Crystal, Symmetry, Case, Method, Calculated Eg [eV], experimental value
tetragonal AuInS2, "P42/m, tetragonal", +1% isotropic strain within the (001) plane, r2SCANh, 3.68, -
Mg2SnO4, Cmc21, -, evGW0@PBEsol, 4.85, -
monoclinic AuAl, "P21/m, monoclinic", +0.5% strain applied along the [001] axis, HISS, 0.00, "unstrained AuAl (monoclinic B31, P21/m): band gap 0 eV (metallic, no gap)"
trigonal BiInF6, "P-3, trigonal", -, revPBE0, 5.28, -